Computed values

HfO2/SiO2 on Si(110), Si dangling bond (backed by three Si, a centre of the Pb family) near the interface, 0.7 Å into the Si from interface 1, the upper (110) face of Si against SiO2, total charge 0, reaction: Si• + H2 → Si-H + H; HISS + transition-state theory with a kT/h prefactor (remark: one path at one site in one model; an end point may not be fully relaxed; the same calculation in HSE06 missed its lab check); order of magnitude, log10(k/s⁻¹), of the forward rate with zero-point vibrational energy correction at 125 °C: 1.9; order of magnitude, log10(k/s⁻¹), of the forward rate with zero-point vibrational energy correction at 400 °C: 6.6
Si dangling bond backed by two C and one N near the nitrided SiO2/4H-SiC(11-20) interface, 0.6 Å into the 4H-SiC from interface 2, total charge 0, reaction: Si• + HF → Si-F + H; r²SCAN+rVV10 + transition-state theory with a kT/h prefactor (remark: one path at one site in one model; not checked against measurements); order of magnitude, log10(k/s⁻¹), of the forward rate with zero-point vibrational energy correction at 125 °C: 5.5; order of magnitude, log10(k/s⁻¹), of the forward rate with zero-point vibrational energy correction at 400 °C: 8.7; log10 of the backward rate constant in s⁻¹, including ZPE correction, at 125 °C: -8.6; log10 of the backward rate constant in s⁻¹, including ZPE correction, at 400 °C: 0.4
regular Si-Si bond site near the interface in model 2 of the SiO2/Si(001) stack, 1.9 Å into the Si from interface 1, total charge 0, reaction: Si-Si + H2 → Si-H + H-Si; HISS + transition-state theory with a kT/h prefactor (remark: one path at one site in one model; not checked against measurements); order of magnitude, log10(k/s⁻¹), of the forward rate with zero-point vibrational energy correction at 125 °C: -12.9; order of magnitude, log10(k/s⁻¹), of the forward rate with zero-point vibrational energy correction at 400 °C: -2.1; log10 of the backward rate constant in s⁻¹, including ZPE correction, at 125 °C: -14.7; log10 of the backward rate constant in s⁻¹, including ZPE correction, at 400 °C: -3.2
ordinary In–O bond in the vicinity of the interface of amorphous SiO2 on amorphous InGaZnO4, 1.8 Å into the amorphous InGaZnO4 from interface 1, total charge 0, reaction: among the atoms of In-O + HF, a step that breaks In-O, In-O, Zn-O, Zn-F, Zn-O and O-H and forms In-O, In-F, Zn-O, Zn-O and O-H; r²SCAN+rVV10 + transition-state theory with a kT/h prefactor (remark: one path at one site in one model; a more direct path may be much lower; may include a change elsewhere in the stack; not checked against measurements); order of magnitude, log10(k/s⁻¹), of the forward rate with zero-point vibrational energy correction at 125 °C: 0.2; order of magnitude, log10(k/s⁻¹), of the forward rate with zero-point vibrational energy correction at 400 °C: 5.6; log10 of the backward rate constant in s⁻¹, including ZPE correction, at 125 °C: -0.2; log10 of the backward rate constant in s⁻¹, including ZPE correction, at 400 °C: 5.4